| Formula | Case | Theory | Remark | Result |
|---|---|---|---|---|
| β-Si₃N₄(0001) terminated with 6.0 OH and 6.0 NH groups per nm² | reaction O-H* + InMe3 → O-InMe2* + CH4 (first ligand exchange), lateral cell size 1.50 nm² | HSE06-D3(BJ)//r2SCAN+rVV10 | one edge is a state of the slab's back | theoretical band gap of the thin slab before the reaction step (surface states included) 5.02 eV; pre-reaction HOMO level of the slab relative to E_vac -7.26 eV; lowest unoccupied orbital energy of the unreacted slab on the vacuum scale -2.24 eV; theoretical E_gap (thin slab, incl. surface states, TS) 5.01 eV; theoretical E_LUMO − E_HOMO of the thin slab after the step (surface states counted, any volatile product removed) 4.86 eV; top of the slab's occupied states referenced to vacuum after the step once any gaseous product has left -6.38 eV |
| hydroxylated α-cristobalite SiO₂(101) (single silanols, 4.9 OH/nm²) | reaction B-O-H* + Ti(OMe)4 → B-O-Ti(OMe)3* + MeOH (next cycle's ligand exchange; following O-H* + BCl3 → O-BCl2* + HCl and then O-BCl2* + H2O → O-BCl(OH)* + HCl and then O-BCl(OH)* + H2O → O-B(OH)2* + HCl; the grafted B is bonded to one O of the surface), lateral cell size 1.63 nm² | HSE06-D3(BJ)//r2SCAN+rVV10 | - | theoretical band gap of the thin slab before the reaction step (surface states included) 7.70 eV; pre-reaction HOMO level of the slab relative to E_vac -8.98 eV; lowest unoccupied orbital energy of the unreacted slab on the vacuum scale -1.28 eV; theoretical E_gap (thin slab, incl. surface states, TS) 5.52 eV; theoretical E_LUMO − E_HOMO of the thin slab after the step (surface states counted, any volatile product removed) 5.70 eV; top of the slab's occupied states referenced to vacuum after the step once any gaseous product has left -7.71 eV |
| (2×1)-reconstructed Si₀.₅Ge₀.₅(100) surface with each dimer atom terminated by one hydrogen atom | etch step (*GeH)(*Si)2SiH + H(g) → (*Si)2SiH2 + *GeH• (H• breaking the Si-Ge dimer bond, from the Si side), at a site with one Si that starts bonded to H at 1.49, Si at 2.35, Si at 2.36 and Ge at 2.46 Å, whose 2.46 Å bond breaks, 1.22 nm² cell | HSE06-D3(BJ)//r2SCAN+rVV10 | its k-points omit Γ, so the gap may be too wide; one random arrangement of the alloy | theoretical initial thin-slab band gap including surface states 2.07 eV; E_HOMO (slab, before reaction, vs. vacuum) -5.26 eV; slab conduction band minimum (CBM) including surface states, relative to vacuum, before reaction -3.19 eV; theoretical HOMO–LUMO gap of the thin slab with the reaction products adsorbed, including surface states 1.48 eV |
| clean AlN(101̄0) surface | etch step COF2(g) → COF (on 1 Al and 1 N) + F (on 1 Al), with the surface's Al-N formed, and Al-N parted (COF2 breaking its C-F bond), 0.93 nm² slab model | r2SCAN+rVV10 | crowded by its periodic images | theoretical initial thin-slab band gap including surface states 3.12 eV; theoretical HOMO–LUMO gap of the thin slab with the reaction products adsorbed, including surface states 3.20 eV |
| I/Ge(100)-(2×1) with I-Ge-Ge-I dimers | etch step (*Ge)2(*GeI)GeI + HI(g) → (*Ge)2GeI2 + *GeHI (HI breaking the Ge-Ge dimer bond), 1.28 nm² slab model | HSE06-D3(BJ)//r2SCAN+rVV10 | its k-points omit Γ, so the gap may be too wide | theoretical initial thin-slab band gap including surface states 1.51 eV; E_HOMO (slab, before reaction, vs. vacuum) -5.81 eV; slab conduction band minimum (CBM) including surface states, relative to vacuum, before reaction -4.30 eV; theoretical electronic gap of the thin slab model at the TS geometry, counting surface states 0.86 eV; theoretical HOMO–LUMO gap of the thin slab with the reaction products adsorbed, including surface states 1.49 eV |
| Si(100)-2×1 fully terminated by H–Si–Si–H dimers | reaction Si-H* + GeBr4 → Si-GeBr3* + HBr (ligand exchange on a hydrogen-ended surface), lateral cell size 1.18 nm² | HSE06-D3(BJ)//r2SCAN+rVV10 | its k-points omit Γ, so the gap may be too wide | theoretical band gap of the thin slab before the reaction step (surface states included) 2.12 eV; pre-reaction HOMO level of the slab relative to E_vac -5.50 eV; lowest unoccupied orbital energy of the unreacted slab on the vacuum scale -3.38 eV; theoretical E_gap (thin slab, incl. surface states, TS) 1.44 eV; theoretical E_LUMO − E_HOMO of the thin slab after the step (surface states counted, any volatile product removed) 2.10 eV; top of the slab's occupied states referenced to vacuum after the step once any gaseous product has left -6.08 eV |